Simulation summary

ωB97X-D3(BJ) predicts that gaseous SiCl4(PMe3) (name: tetrachloro(trimethylphosphine)silicon) has a largest chlorine–silicon–phosphorus bond angle of 180 degrees.